PBEsol predicts that HfO2: monoclinic HfO2 with 3 C and 1 Ti added, and 1 Hf and 1 O removed, in charge state +2, structure 5541a7 has a net change in energy since the start of -0.37 eV.
DFT (r2SCAN) predicts that Si: the Si(001) surface with 1 B, 1 Cl and 3 H added, and 1 Si removed, structure 991321 has a net change in energy since the start of -4.03 eV.